DFT results

Crystal; Space group; System; Functional; Remark; Surface energy γ [J/m²]
IrRh8(001) surface; I4/mmm; thickness t = 3.8 Å; LDA; doubtful: it includes the strain energy of another functional's geometry; 3.22
MgPd2Ga(110) surface; Fm-3m; thickness t = 8.7 Å; CHGNet 0.3.0 (machine-learned potential); -; 0.44
CrRh; Cmmm; (100) surface, 8.6 Å film; HSE06; doubtful: it includes the strain energy of another functional's geometry; 3.04
Ti2WAl(110) surface; P4/mmm; thickness t = 9.1 Å; HSE06; doubtful: it includes the strain energy of another functional's geometry; 2.54
Ba2Pt6GaAs(11-20) surface; R-3m; thickness t = 6.7 Å; r²SCAN+SOC; doubtful: it includes the strain energy of another functional's geometry; 0.94
AlSnS2(11-20) surface; R-3m; thickness t = 6.9 Å; PBEsol; -; 0.43
CsTiTe2(001) surface; C2/c; thickness t = 8.8 Å; HSE06; -; 0.42
AuSnSbTe3(010) surface; P21/m; thickness t = 8.6 Å; vdW-DF2; doubtful: it includes the strain energy of another functional's geometry; 0.14